Calculated properties

1. perovskite TlCrO$_3$: r2SCAN+U μ_0M of the weak FM component 7.0 mT
2. MoClF$_2$ [Imma, #74]: r²SCAN μ_0M of the weak FM component 14.0 mT